Simulation summary

Compound	Symmetry	Case	Theory	Mean distance from Be to 3 N neighbours (for the defect's Be) [Å]
wurtzite AlN	P63mc	Be on Al's site next to a vacancy of N, charge -1, Cs symmetry	RPBE at r²SCAN's lattice	1.714